Computed values

compound, space group, theory, result
Ti2MoPd, "P4/mmm, No. 123", r²SCAN+rVV10, density 7.99 g/cm³; energy above competing phases -48 meV/atom; cohesive energy 5.50 eV/atom; states at Fermi level 0.61 per eV per atom
TaMo2O6, "P4_2nm, No. 102", r²SCAN+U+rVV10, density 7.35 g/cm³; energy above competing phases 16 meV/atom
Mg4Sb2O9, "P-3c1, No. 165", r2SCAN, density 4.98 g/cm³; energy above competing phases -13 meV/atom; cohesive energy 4.87 eV/atom
Ti4NbTe8, "C2/m, No. 12", r2SCAN, density 6.25 g/cm³; energy above competing phases 26 meV/atom; cohesive energy 4.11 eV/atom; states at Fermi level 0.34 per eV per atom
CrTiBr6, P-31c, r²SCAN+rVV10, density 4.36 g/cm³; energy above competing phases 5 meV/atom; cohesive energy 3.45 eV/atom
Ti7Ta8RuC16, "P-1, No. 2", r2SCAN, density 10.13 g/cm³; energy above competing phases 64 meV/atom; cohesive energy 7.79 eV/atom; states at Fermi level 0.24 per eV per atom
Zr6Cu7Zn16, "Fm-3m, No. 225", r2SCAN, density 7.85 g/cm³; energy above competing phases -7 meV/atom; cohesive energy 3.21 eV/atom; states at Fermi level 0.43 per eV per atom
ZnSnNb2O8, P2, r2SCAN, density 6.01 g/cm³; cohesive energy 5.80 eV/atom